Computed values

| Crystal | Space group | System | Method | Remark | Result |
|---|---|---|---|---|---|
| W2PtNi | Pmm2 | - | r²SCAN | - | ρ 18.06 g/cm^3; mean nearest-neighbour distance 2.683 Å; unit cell dimension a 2.696 Å; cell length b 4.372 Å; c-axis length 4.847 Å; mean distance d_avg of the 12 nearest atoms from the Pt site 2.729 Å |
| La2Y3Ta2O12 | C2/m | - | PBEsol | - | G_Hill 65.31 GPa; E_Hill 171.7 GPa; ω_max(Γ) of the simulation cell 740.8 cm⁻¹; formation energy referenced to the C2/m phases of La5Ta2O12 and Y5Ta2O12 23.63 meV/atom; Poisson's ratio (Voigt–Reuss–Hill average) 0.315; longitudinal wave velocity of the polycrystalline aggregate 5.927 km s⁻¹ |
| TiTa2NbC4 | P4/mmm | - | r²SCAN | - | volume 10.9 Å3/atom |
| Au2Cu3 | No. 139 | - | OFR2 | - | near-Fermi-level density of states (DOS, window half-width ≈ 0.2 eV) 0.292 states/eV per atom |
| Ga6P4AsSb | No. 156 | constrained to the In6P4AsSb lattice | r²SCAN | - | mean nearest-neighbour distance 2.578 Å; mean distance d_avg of the 4 nearest atoms from the Ga site 2.621 Å |
| Sr2CaInN3 | No. 123 | - | BEEF-vdW | - | formation enthalpy -0.44 eV atom⁻¹ |
| TiNbNi2Zn2 | No. 164 | -2% uniaxial strain parallel to [1-100] | r²SCAN | without LO-TO splitting | ω_max(Γ) 319 cm⁻¹ |
| Ba4PtPd | No. 12 | - | HSE06 | - | formation enthalpy -0.62 eV atom⁻¹ |